DFT results

Calculations on an In atom (with a share of the trapped electrons; neighbours O at 2.18, 2.19, 2.21, 2.24 and 2.40 Å; nearest metal In at 2.81 Å; 5.38 Å from the defect) at interstitial H (charge -1; as a hydroxyl; nearest metals Zn at 2.2 Å, Zn at 2.3 Å, Ga at 2.4 Å, In at 2.7 Å and In at 3.0 Å) in non-crystalline InGaZnO4 with r2SCAN (remark: such values missed their lab check, which had only other elements; a learned potential made the glass; it may ionize in a larger cell; metals trap two of the electrons, and in HSE06 such forms are almost never as stable as charge +1; includes a lasting rearrangement of the glass) yield a ¹¹⁵In quadrupolar coupling constant C_Q of 216 MHz and an EFG tensor asymmetry of 0.66.